* product complex of the gas-phase protolysis Ru(dmpd)2 + N2H4 → Ru(NH2NH)(dmpd) + Hdmpd, singlet; Hdmpd: 2,4-dimethyl-1,3-pentadiene, dmpd: 2,4-dimethylpentadienyl: ωB97X-D3(BJ) Ru–C distance (bond broken in the reaction) 2.16 Å, Ru-C Mayer bond order (bond broken by the reaction) 2.27, H–N distance (bond broken in the reaction) 2.07 Å, H-N Mayer bond order (bond broken by the reaction) 0.00, separation of the ruthenium and nitrogen atoms between which the reaction forms a bond 2.10 Å, MBO of the Ru–N bond that forms in the reaction 0.85